Within r2SCAN, V_Y^{0} (site 3 of 3) in ordered Y3Sc0.5Al0.5N4 (R-3m) (supercell of 48 atoms) (remark: doubtful: the moment doesn't fit the electron count, so bands are partly filled on this k-mesh) is found to have a total magnetic moment per cell of 2.622 μB and a highest spin magnetic moment among all atomic sites of 0.540 μB.
Within TASK, C_i^{0} in CrRbC2O6 (R-3) (supercell of 40 atoms) is found to have a total magnetic moment per cell of 12 μB and a highest spin magnetic moment among all atomic sites of 3.091 μB.
P_Se (3-fold site) in γ-Sr2GeSe4 (1 out of 16) was studied in PBEsol+D3, where its total magnetic moment per cell equals 1 μB and its highest spin magnetic moment among all atomic sites equals 0.638 μB.
F_O (next to 1 Ta) in VTa2O6 (C2/m) (1 out of 24) was studied in r2SCAN, where its total magnetic moment per cell equals 13 μB and its highest spin magnetic moment among all atomic sites equals 2.387 μB.
O substituting for N in Mn3GaN (R-3m) (1 in 7) was studied in HSE03, where its total magnetic moment per cell equals 65.17 μB and its highest spin magnetic moment among all atomic sites equals 2.965 μB.
Within PBEsol, a neutral Ga vacancy (site 1 of 2) in YSc2Ga3N6 (C2/m) (36-atom cell) (remark: doubtful) is found to have a total magnetic moment per cell of 0.343 μB and a highest spin magnetic moment among all atomic sites of 0.051 μB.
H_i^{0} in Cs3H2Br (P-3m1) (supercell of 24 atoms) was studied in MS0, where its total magnetic moment per cell equals 1 μB and its highest spin magnetic moment among all atomic sites equals 0.034 μB.
Y substituting for V (5-fold site) in V2O5 (P-1) (1 in 8) was studied in optB86b-vdW+U, where its total magnetic moment per cell equals 0.000 μB and its highest spin magnetic moment among all atomic sites equals 0.031 μB.
As substituting for W in NiWO4 (P2/c) (25% As) was studied in r2SCAN+rVV10 (remark: not the ground state), where its total magnetic moment per cell equals 7.005 μB and its highest spin magnetic moment among all atomic sites equals 1.630 μB.
Within mBEEF, Cd substituting for Ge in alpha-quartz GeO2 (P3121) (1 in 9) is found to have a total magnetic moment per cell of 2 μB and a highest spin magnetic moment among all atomic sites of 0.689 μB.
Bi_Te in Zn3MnTe4 (P-42m) (1 out of 16) was studied in PBEsol, where its total magnetic moment per cell equals 1 μB and its highest spin magnetic moment among all atomic sites equals 4.205 μB.
Se_O (site 9 of 9) in V3Ba2O9 (P21) (1 out of 18) was studied in PBEsol+U, where its total magnetic moment per cell equals 2 μB and its highest spin magnetic moment among all atomic sites equals 1.019 μB.
Within r2SCAN, P_O (site 1 of 3) in brownmillerite-type In2Sr2O5 (1 out of 20) is found to have a total magnetic moment per cell of 0.999 μB and a highest spin magnetic moment among all atomic sites of 0.369 μB.
Co_Ni in NiNa2O2 (Cmc21) (1 out of 6) was studied in PBEsol, where its total magnetic moment per cell equals 1 μB and its highest spin magnetic moment among all atomic sites equals 0.791 μB.
Within mBEEF, Zr_Y in MnY2S4 (I41/amd) (1 out of 8) (remark: doubtful: the moment doesn't fit the electron count, so bands are partly filled on this k-mesh) is found to have a total magnetic moment per cell of 19.1 μB and a highest spin magnetic moment among all atomic sites of 4.445 μB.
Within r2SCAN+D3(BJ), Sn_i^{0} in SnSr2I6 (R-3m) (supercell of 36 atoms) (remark: doubtful) is found to have a total magnetic moment per cell of 0.192 μB and a highest spin magnetic moment among all atomic sites of 0.045 μB.
Se_C in antifluorite magnesium methanide (1 out of 16) was studied in mBEEF (remark: doubtful: the moment doesn't fit the electron count, so bands are partly filled on this k-mesh), where its total magnetic moment per cell equals 0.889 μB and its highest spin magnetic moment among all atomic sites equals 0.011 μB.
Within PBEsol, S_As in SrLi4As2 (R-3m) (1 out of 14) (remark: doubtful) is found to have a total magnetic moment per cell of 0.248 μB and a highest spin magnetic moment among all atomic sites of 0.006 μB.
Within AM05, V_O^{0} (4-fold site) in Mo2FeCsO8 (P-3) (supercell of 36 atoms) (remark: not the ground state; doubtful) is found to have a total magnetic moment per cell of 15 μB.
W_Nb in half-Heusler CoNbGe (1 out of 8) was studied in HSE06 (remark: doubtful), where its total magnetic moment per cell equals 0.250 μB and its highest spin magnetic moment among all atomic sites equals 0.089 μB.
Within r2SCAN+D3(BJ), a neutral Cu interstitial in KHO (P21/c) (24-atom cell) is found to have a total magnetic moment per cell of 1 μB and a highest spin magnetic moment among all atomic sites of 0.117 μB.
Si substituting for P (site 1 of 8) in Ga5Al3P8 (Pm) (1 in 16) was studied in LDA (remark: doubtful), where its total magnetic moment per cell equals 0.457 μB and its highest spin magnetic moment among all atomic sites equals 0.062 μB.
Al substituting for Sn in SnB2O3F2 (P31m) (1 in 8) was studied in rVV10, where its total magnetic moment per cell equals 1 μB and its highest spin magnetic moment among all atomic sites equals 0.201 μB.
V_S^{0} (next to 1 Hf and 2 V) in VHf3S2Se6 (Cm) (supercell of 36 atoms) was studied in HSE06+D3(BJ), where its total magnetic moment per cell equals 5 μB and its highest spin magnetic moment among all atomic sites equals 2.028 μB.